First-principles data

At the HSE06+SOC level, holes in SnCsF3 (space group Pnma) shows a Seebeck coefficient at 600 K and a carrier concentration of 1e+18 cm⁻³ of 723 uV/K, a Seebeck coefficient at 600 K and a carrier concentration of 1e+19 cm⁻³ of 525 uV/K, a Seebeck coefficient at 600 K and a carrier concentration of 1e+20 cm⁻³ of 328 uV/K and a Seebeck coefficient at 600 K and a carrier concentration of 1e+21 cm⁻³ of 142 uV/K.
At the r2SCAN level, GaSr2SbS5 (space group Cmc2_1) shows a Kurtz–Perry effective second-harmonic generation coefficient dKP of 7.19 pm/V, a max. d_SHG (all polarizations parallel) of 9.90 pm/V and a Miller's rule coefficient Δ of 0.047 pm/V.
According to r2SCAN, KBeP3O9 (space group P212121) has a vibrational contribution to the free energy at 50 K of 100 meV/atom, a vibrational contribution to the free energy at 100 K of 99 meV/atom, a vibrational contribution to the free energy at 200 K of 91 meV/atom, a vibrational contribution to the free energy at 298 K of 77 meV/atom, a vibrational contribution to the free energy at 600 K of 5 meV/atom and a vibrational contribution to the free energy at 1000 K of -141 meV/atom.
At the r2SCAN+U and HSE06 level, VBF5 (space group C2/c) (remark: has imaginary modes) shows an electronic part of the relative permittivity (εel) of 1.91, an ionic dielectric constant ε_ion of 1.36, a refraction index of 1.38, an optical birefringence of 0.043, a below-gap reflectance of 0.026 and an electronic polarizability volume of 5.12 Å³ per formula unit.
At the r2SCAN level, ThCrS3 (space group Pnma) shows a minimum chromium–sulfur bond distance d_min of 2.40 Å and a minimum thorium–sulfur bond distance d_min of 2.81 Å.
At the r2SCAN level, ScGeNbO6 (space group P4_2nm) (evaluated at temperature T = 600 K) shows a third- to second-order force ratio F3/F2 in percent at classical thermal displacements of 19, a percentage contribution of four-phonon processes to the scattering of heat-carrying phonons of 9 and a Wigner coherence term as a percentage of total κL of 24.
At the r2SCAN level, V3N2 (space group R-3c) shows a ΔHf of -1.15 eV per atom.
At the r2SCAN+SOC level, electrons in WBaO4-II (remark: The electrons are so heavy that they may hop rather than move in bands, which the calculation assumes) shows a Seebeck coefficient at 900 K and a carrier concentration of 1e+18 cm⁻³ of -765 uV/K, a Seebeck coefficient at 900 K and a carrier concentration of 1e+19 cm⁻³ of -566 uV/K, a Seebeck coefficient at 900 K and a carrier concentration of 1e+20 cm⁻³ of -368 uV/K and a Seebeck coefficient at 900 K and a carrier concentration of 1e+21 cm⁻³ of -167 uV/K.
At the HSE06+SOC level, Y2Se2S (space group Cmcm) shows a 600 K thermoelectric power (TEP) without doping of -48 uV/K and a 900 K thermoelectric power (TEP) without doping of -70 uV/K.
According to r2SCAN, Ba2HfTiN4 (space group P4mm) has an electronic part of the relative permittivity (εel) of 7.03, an ionic dielectric constant ε_ion of 22.4, a refraction index of 2.65, an optical birefringence of 0.123, a below-gap reflectance of 0.205 and an electronic polarizability volume of 21.6 Å³ per formula unit.
At the r2SCAN level, In2Yb (space group P6_3/mmc) shows an energy of the highest-frequency phonon mode of 20 meV.
At the r2SCAN+SOC level, YbClF (space group P4/nmm) (remark: The undoped crystal's own electrons and holes change the coefficient by 10 μV/K or more up to 10¹⁹ per cm³ at 300 K, up to 10²¹ at 600 K and up to 10²¹ at 900 K, and the second set's often at heavier doping and lower temperature too. Those values, of which some even have their sign reversed, hang on the gap, and on giving electrons and holes the same relaxation time. r2SCAN usually makes a gap too narrow. HSE06 gives these bands a gap of 2.61 eV; The holes are so heavy that they may hop rather than move in bands, which the calculation assumes) shows an a-axis electrical conductivity per relaxation time σ/τ of the undoped material at 600 K of 0.61 ×10¹⁸ per Ω m s, an a-axis electrical conductivity per relaxation time σ/τ of the undoped material at 900 K of 4.3 ×10¹⁸ per Ω m s, a ratio of c-axis electrical conductivity to relaxation time at 600 K without doping of 0.32 ×10¹⁸ per Ω m s and a ratio of c-axis electrical conductivity to relaxation time at 900 K without doping of 2.3 ×10¹⁸ per Ω m s.
At the r2SCAN level, TiPdO4 (space group Cmmm) shows a Pd phonon band center of 273 1/cm, a Ti phonon band center of 258 1/cm and an O phonon band center of 463 1/cm.
At the r2SCAN level, In2CdGeN4 (space group I-42m) (evaluated at temperature T = 600 K) shows a median mean free path Λ of thermal energy carriers of 97 nm, a median group velocity of heat-carrying phonons of 3.1 km s⁻¹ and a median relaxation time τ of the heat carriers of 30 ps.
At the r2SCAN level, VAgCaO4 (space group Pnma) (evaluated at temperature T = 300 K) shows an ω at 50% κph accumulation of 68 1/cm and an ω at 90% κph accumulation of 251 1/cm.
According to r2SCAN, argutite (GeO2) has a mass-specific heat capacity at room temperature of 0.489 J g⁻¹ K⁻¹.